Computed values

According to DFT (r2SCAN), KGaP2S7 (C2) has a closest P–S contact distance of 2.01 Å, a closest Ga–S contact distance of 2.44 Å and a closest K–S contact distance of 3.38 Å. At the DFT (r2SCAN) level, monoclinic W2Ga3Al4 (C2/m) shows a closest W–Ga contact distance of 2.59 Å, a shortest Ga–Ga bond length of 2.63 Å and a shortest Al–Al bond length of 2.64 Å. According to DFT (r2SCAN), orthorhombic La2NiGa3 (Fmmm) has a closest Ni–Ga contact distance of 2.41 Å, a closest La–Ni contact distance of 3.19 Å and a closest La–Ga contact distance of 3.22 Å. According to DFT (r2SCAN), trigonal Hf3TiP4 (P3m1) has a closest Ti–P contact distance of 2.45 Å and a closest Hf–P contact distance of 2.55 Å. According to DFT (r2SCAN), orthorhombic CaAu3In3 (Pmmn) has a closest Au–In contact distance of 2.70 Å and a closest Ca–Au contact distance of 3.23 Å. At the r2SCAN+rVV10 level, Rb3YNp2Te6 (C2/m) shows a closest Y–Te contact distance of 3.11 Å, a closest Np–Te contact distance of 3.17 Å and a closest Rb–Te contact distance of 3.61 Å. According to DFT (r2SCAN), cubic Rh2Ge (Fm-3m) has a closest Rh–Ge contact distance of 2.47 Å. At the r2SCAN+rVV10 level, Ba2FeUS5 (Cmc21) shows a closest Fe–S contact distance of 2.24 Å, a closest U–S contact distance of 2.64 Å and a closest Ba–S contact distance of 3.09 Å. At the DFT (r2SCAN) level, orthorhombic Pt3AuO6 (Cmmm) shows a closest Pt–O contact distance of 1.99 Å and a closest Au–O contact distance of 2.29 Å. According to DFT (r2SCAN), La3PdSi3 (Imm2) has a closest Pd–Si contact distance of 2.39 Å, a shortest Si–Si bond length of 2.50 Å and a closest La–Si contact distance of 3.15 Å. At the DFT (r2SCAN) level, triclinic Na4MoO2N2 (P-1) shows a closest Mo–N contact distance of 1.79 Å, a closest Mo–O contact distance of 1.87 Å, a closest Na–O contact distance of 2.29 Å and a closest Na–N contact distance of 2.40 Å. At the DFT (r2SCAN) level, orthorhombic YAuOTe (Cmme) shows a closest Y–O contact distance of 2.28 Å and a closest Au–Te contact distance of 2.69 Å. According to r2SCAN+rVV10, monoclinic C2H8NO6P (P21/c) has a closest H–O contact distance of 1.01 Å, a closest H–N contact distance of 1.02 Å, a closest C–H contact distance of 1.09 Å, a closest C–O contact distance of 1.22 Å and a closest P–O contact distance of 1.50 Å. According to DFT (r2SCAN), ZrCo4Au (F-43m) has a shortest Co–Co bond length of 2.41 Å, a closest Co–Au contact distance of 2.84 Å and a closest Zr–Co contact distance of 2.84 Å. According to DFT (r2SCAN), Ca2NiIr3Ge4 (P-4m2) has a closest Ir–Ge contact distance of 2.45 Å, a closest Ni–Ge contact distance of 2.45 Å and a closest Ca–Ir contact distance of 3.19 Å. At the DFT (r2SCAN) level, tetragonal Ti4CrSb2 (I4/mcm) shows a shortest Cr–Cr bond length of 2.51 Å, a closest Ti–Cr contact distance of 2.54 Å and a closest Ti–Sb contact distance of 2.83 Å. At the r2SCAN+rVV10 level, Ni2(m-dobdc) (C8H2Ni2O6) shows a closest H–C contact distance of 1.08 Å, a closest C–O contact distance of 1.26 Å, a shortest C–C bond length of 1.38 Å and a closest Ni–O contact distance of 1.95 Å. At the DFT (r2SCAN) level, trigonal BaIrV2O8 (P-3) shows a closest V–O contact distance of 1.65 Å, a closest Ir–O contact distance of 1.96 Å and a closest Ba–O contact distance of 2.91 Å. At the DFT (r2SCAN) level, orthorhombic Sr8InGa2 (Imm2) shows a closest Sr–Ga contact distance of 3.28 Å and a closest Sr–In contact distance of 3.31 Å. According to DFT (r2SCAN), trigonal KMnTeO6 (P312) has a closest Mn–O contact distance of 1.86 Å, a closest Te–O contact distance of 1.93 Å and a closest K–O contact distance of 2.75 Å. At the DFT (r2SCAN) level, triclinic Ba4GaSn (P-1) shows a shortest Ga–Ga bond length of 2.56 Å, a closest Ba–Ga contact distance of 3.45 Å and a closest Ba–Sn contact distance of 3.52 Å. According to DFT (r2SCAN), monoclinic LiGeSbO5 (C2/c) has a closest Ge–O contact distance of 1.74 Å, a closest Li–O contact distance of 1.97 Å and a closest Sb–O contact distance of 1.97 Å. According to r2SCAN+rVV10, rhombohedral PbZrO3 (R-3) has a closest Zr–O contact distance of 2.08 Å and a closest Pb–O contact distance of 2.30 Å. At the DFT (r2SCAN) level, cubic TiV4W (F-43m) shows a shortest V–V bond length of 2.47 Å, a closest Ti–V contact distance of 2.90 Å and a closest V–W contact distance of 2.90 Å. At the r2SCAN+rVV10 level, rhombohedral Sr4N2Cl (R-3m) shows a closest Sr–N contact distance of 2.59 Å and a closest Sr–Cl contact distance of 3.10 Å. At the DFT (r2SCAN) level, orthorhombic La2OS2 (Pnma) shows a closest La–O contact distance of 2.37 Å and a closest La–S contact distance of 2.88 Å. At the DFT (r2SCAN) level, Y5In4 (P63/mcm) shows a closest Y–In contact distance of 3.14 Å and a shortest Y–Y bond length of 3.34 Å. At the DFT (r2SCAN) level, Sr2Ag4Zn3In (P-4m2) shows a closest Ag–Zn contact distance of 2.60 Å, a closest Ag–In contact distance of 2.78 Å and a closest Sr–Ag contact distance of 3.40 Å. According to DFT (r2SCAN), monoclinic Ba2GdCu5S6 (C2/m) has a closest Cu–S contact distance of 2.18 Å, a closest Gd–S contact distance of 2.74 Å and a closest Ba–S contact distance of 3.19 Å. At the r2SCAN+rVV10 level, tetragonal K2PaBr2Cl4 (I4/mmm) shows a closest Pa–Cl contact distance of 2.62 Å, a closest Pa–Br contact distance of 2.81 Å and a closest K–Br contact distance of 3.63 Å. At the DFT (r2SCAN) level, tetragonal Nb2MoIn (P4/mmm) shows a closest Nb–Mo contact distance of 2.78 Å and a closest Nb–In contact distance of 2.97 Å. At the DFT (r2SCAN) level, cubic Mn22CoC6 (Fm-3m) shows a closest Mn–C contact distance of 2.07 Å, a shortest Mn–Mn bond length of 2.47 Å and a closest Mn–Co contact distance of 2.55 Å.